Computed values

r²SCAN+rVV10 run on AlCl3 adsorbed on α-cristobalite SiO2(101) with 2.4 OSiMe3 and 2.4 OH per nm², coverage 0.61 per nm², intact (remark: distant slab atoms move, so it may depend on the cell's size; one of several forms of this termination) finished: shortest Al-O bond length between adsorbate and surface = 1.89 Å, closest H···Cl hydrogen-bonding contact, surface O-H as donor = 2.52 Å, largest-magnitude change in Al-Cl bond length on adsorption (signed) = 0.056 Å